We ran ωB97M-V//PBE0-D3(BJ) on the gas-phase reaction Re(CO)5 → Re(CO)4 + CO (remark: not checked against measurements) and found that its bond strength as the dissociation enthalpy at T = 298 K is 204.2 kJ/mol, its reaction Gibbs energy, Δ<sub>r</sub>G, at T = 298 K and p = 1 bar is 156 kJ/mol, its reaction Gibbs energy, Δ<sub>r</sub>G, at T = 500 K and p = 1 bar is 122 kJ/mol and its reaction Gibbs energy, Δ<sub>r</sub>G, at T = 700 K and p = 1 bar is 89 kJ/mol. We ran B3LYP-D4/C-PCM on the second TS of hydrolytic Ge–Si bond scission by H2O in aqueous GeH(OH)<sub>2</sub>-SiH<sub>3</sub> (a molecular model of SiGe) (3 further explicit waters, in pure water, direct path with no adduct; at this point: 2 H transfers) and found that its Ge–Si_LG distance (LG: leaving group) is 4.155 angstrom and its absolute value of the imaginary frequency is 785 cm⁻¹. We ran DD-PBE0 on substitutional N on the O site in amorphous In-Zn-O (In:Zn = 5:1) (at an O site originally bonded to In at 2.04 Å, In at 2.07 Å, In at 2.11 Å, Fermi level at the conduction band minimum, against ½N2 and ½O2) (remark: a learned potential made the glass; not checked against measurements, and a related check on crystals missed; one site in one model) and found that its formation energy in charge state +1 is 4.91 eV and its formation energy in charge state -1 is 4.57 eV. We ran r2SCAN-D4//ωB97X-D3(BJ) on the gas-phase dissociative electron attachment e⁻ + InF2Cl → InFCl⁻ + F (remark: not checked against measurements) and found that its thermodynamic threshold (T = 0 K) is 1.23 eV. We ran HSE on the point defect Ru<sub>Ta</sub> in ferroelectric LiTaO<sub>3</sub> (remark: less sure for a partly filled d or f shell; a charge may not be stable; the host's gap is unsure) and found that its (+2/+3) charge transition level above the VBM is 0.79 eV, its (+2/+3) charge transition level below the CBM is 4.70 eV, its (+1/+2) charge transition level above the VBM is 1.00 eV and its (+1/+2) charge transition level below the CBM is 4.49 eV. We ran r2SCAN+rVV10 on P21/c HfO<sub>2</sub> with 6.25% of the cations replaced by La and 6.25% by Ta (stress-free, one quasi-random Hf28La2Ta2O64 cell) (remark: not checked against measurements) and found that its ε<sub>∞</sub> (mean) is 4.65. When H loss from cyclo[CH<sub>2</sub>CH<sub>2</sub>CH<sub>2</sub>CH<sub>2</sub>CH]* to the surface, giving cyclo[CH<sub>2</sub>CH<sub>2</sub>CH<sub>2</sub>CHCH]* + H*, on Mo(110) is calculated with harmonic transition-state theory on RPBE//rev-vdW-DF2, the log10 of the rate constant of the forward reaction in s⁻¹ at 200 °C is 10.9, the log10 of the rate constant of the forward reaction in s⁻¹ at 300 °C is 11.2, the log10 of the rate constant of the forward reaction in s⁻¹ at 400 °C is 11.5 and the log10 of the reverse rate coefficient in s⁻¹ per surface site at 300 °C, for unit coverages of the reacting species is 5.6. We ran HSE06 on r2SCAN+rVV10 geometries on Lu-substituted AlN in the layered hexagonal phase, kept flat, with Lu at 4.17% cation-site occupancy (stress-free, one quasi-random Al46Lu2N48 cell) (remark: this method missed its lab check) and found that its computed VBM–CBM gap (counting any defect levels) is 4.49 eV. When B3-type GaN with cation-site occupancies of 25% Ca and 25% Zr (stress-free, one quasi-random Ga24Ca12Zr12N48 cell) is calculated with HSE06 on r2SCAN+rVV10 geometries (remark: this method missed its lab check), the computed VBM–CBM gap (counting any defect levels) is 2.29 eV. When the gas-phase reaction [Mg(SH)2]2 → 2 Mg(SH)2 is calculated with ωB97M-V//PBE0-D3(BJ) (remark: not checked against measurements), the dissociation enthalpy (T = 298 K) is 176.4 kJ/mol, the reaction Gibbs energy, Δ<sub>r</sub>G, at T = 298 K and p = 1 bar is 123 kJ/mol, the reaction Gibbs energy, Δ<sub>r</sub>G, at T = 500 K and p = 1 bar is 86 kJ/mol and the reaction Gibbs energy, Δ<sub>r</sub>G, at T = 700 K and p = 1 bar is 51 kJ/mol. When the reaction CuI* + Zn* → ZnI* + Cu* on Cu(111) is calculated with optB88-vdW//rev-vdW-DF2 (remark: this method puts whole depositions too far uphill), the reaction energy for separately adsorbed reactants and products is 0.18 eV. When polar orthorhombic (space group No. 29) HfO<sub>2</sub> co-substituted with Al (3.12% of cation sites) and Sc (3.12% of cation sites) plus compensating O-site vacancies (1.56% of O sites) (stress-free, one quasi-random Hf30AlScO63 cell, lowest unconstrained path found for polarization reversal in 32 formula units) is calculated with r2SCAN+rVV10 (remark: not checked against measurements), the ferroelectric switching barrier is 56.9 meV per formula unit. We ran RPBE ΔSCF on r2SCAN+rVV10 geometries on a surface Ti atom (bonded to 5 N, and to S of the adsorbate; 0.1 Å below the adsorbate-free surface's top heavy atom) beside intact adsorbed PhSH on bare TiN (100) substrate (coverage 0.86 per nm²) (remark: its lab check passed, but had no case like this; its calibration, in a metal, may not carry over) and found that its titanium 2p3/2 electron binding energy below the Fermi level after calibration against a single experimental peak is 454.80 eV. When the point defect Re<sub>Zr</sub> in monoclinic ZrO<sub>2</sub> (net spin 2 μB at charge -1 and 1 μB at charge -2, in a metastable form at charge -1) is calculated with DD-r2SCAN (remark: one charge is never the lowest (negative U); the spin is unsure; such values missed their lab check), the optical ionization energy (vertical) for electron detrapping from charge -2 is 1.77 eV. When the point defect As<sub>O</sub> in ZnO (charge +1, spin 1, about C1 symmetry, nucleus: O with 4 Zn at 1.94 to 2.00 Å, 3.2 Å from the atom with the most spin) is calculated with HSE, the isotropic ¹⁷O HFCC is -13.6 MHz, the A<sub>dip</sub>(¹⁷O) (A∥ = A<sub>iso</sub> + 2A_dip) is -5.90 MHz, the ¹⁷O C<sub>Q</sub> is -1.17 MHz, the nuclear quadrupole coupling asymmetry η is 0.21, the spin-up minus spin-down electron count in the atom's Voronoi cell is 0.074 electrons and the site-projected net spin of s character (PAW sphere) is 0.004 electrons. We ran r2SCAN+rVV10//rev-vdW-DF2 on the reaction TaNI2* → TaI2* + N* on N-terminated ε-TaN(10-11) (remark: this method puts whole depositions too far uphill) and found that its reaction energy for separately adsorbed reactants and products is 1.15 eV.